Computed values

Compound & System & Functional & Remark & Result \\
\hline
α-cristobalite SiO2(101) with a single-silanol density of 4.9 nm⁻² & reaction O-SnMe(NMe2)2* + NH3 → O-SnMe(NH2)(NMe2)* + HNMe2 (co-reactant's ligand exchange; following O-H* + SnMe(NMe2)3 → O-SnMe(NMe2)2* + HNMe2; the grafted Sn is bonded to one O of the surface), cell area 1.63 nm² & HSE06-D3(BJ)//r²SCAN+rVV10 & r2SCAN+rVV10 missed its lab check on barriers; a barrierless path may exist & activation barrier (from the adsorbed state) 0.50 eV; transition-state energy (relative to the separated reactants) -0.15 eV; reverse barrier (from the adsorbed products) 0.69 eV; overall barrier (largest rise from any state to a later one, desorption included) 0.83 eV \\
RuAl(110) with 1.0 fluorine atoms per square nanometre on the terrace & etch step *Ru + *F → RuF(g) (the Ru is an adatom, and takes F from the terrace), 1.00 nm² supercell & rev-vdW-DF2//r²SCAN+rVV10 & not checked against measurements; its electronic state is in doubt; r2SCAN+rVV10's magnetism here may be an artefact & activation barrier 0.17 eV; reverse barrier (from the adsorbed products) 0.50 eV \\
β-Si3N4(10-10) with 4.5 NH2 and 4.5 NH per nm² & etch step (*N)3SiF + HF(g) → (*N)2SiF2 + *NH (HF breaking the Si-N back bond, with a neighbouring group of the surface as the proton's relay), 1.32 nm² cell & rev-vdW-DF2//r²SCAN+rVV10 & r2SCAN+rVV10 missed its lab check on barriers & activation barrier (from the adsorbed state) 2.00 eV; transition-state energy (relative to the separated reactants) 1.08 eV; reverse barrier 1.41 eV \\
hydroxylated α-Al2O3(0001) surface bearing 5.1 terminal OH and 5.1 bridging OH per nm² & reaction O-H* + WF6 → O-WF5* + HF (first ligand exchange), cell area 1.37 nm² & HSE06-D3(BJ)//r²SCAN+rVV10 & r2SCAN+rVV10 missed its lab check on barriers; a lower path may exist & activation barrier (from the adsorbed state) 0.83 eV; transition-state energy (relative to the separated reactants) -0.12 eV; reverse barrier (from the adsorbed products) 1.63 eV; overall barrier (largest rise from any state to a later one, desorption included) 0.92 eV \\
H-terminated Si(001)-(2×1) & reaction GeH3SiH3(g) + H* → GeH3* + SiH4(g) (exchange with a surface group; the molecule's Ge atom gives one of its own H atoms to the leaving group, and takes the surface's) at a surface Si atom, cell area 2.36 nm² & HSE06-D3(BJ)//r²SCAN+rVV10 & not checked against measurements & activation barrier (from the adsorbed state) 1.66 eV; transition-state energy (relative to the separated reactants) 1.13 eV; reverse barrier (from the adsorbed products) 1.74 eV; overall barrier (largest rise from any state to a later one, desorption included) 1.66 eV \\
H-terminated Ge(110) except at the reaction site & reaction C2H4(g) → C2H4* (addition to dangling bonds; one C atom bonds to each site) at two top atoms that face each other across a trough (bare Ge and bare Ge), 1.36 nm² supercell & HSE06-D3(BJ)//r²SCAN+rVV10 & r2SCAN+rVV10 missed its lab check on barriers & activation barrier (from the adsorbed state) 0.26 eV; transition-state energy (relative to the separated reactants) -0.37 eV; reverse barrier 1.92 eV; overall barrier (largest rise from any state to a later one) 0.26 eV \\
(01-12)-oriented InF3 surface & ligand transfer F* + BBr3 → Br* + BFBr2, which hands Br to a top In atom (originally bonded to 6 F), 1.17 nm² supercell & rev-vdW-DF2//r²SCAN+rVV10 & r2SCAN+rVV10 missed its lab check on barriers; no saddle was found & activation barrier (from the adsorbed state) 0.31 eV \\
H-covered GaN(000-1) & reaction GaCl(g) + H* → GaHCl* (insertion in a surface bond) at a surface N atom, H on three top atoms in four, 1.05 nm² cell & RPBE//r²SCAN+rVV10 & not checked against measurements & activation barrier (from the adsorbed state) 1.77 eV; transition-state energy (relative to the separated reactants) 1.11 eV; reverse barrier 1.09 eV \\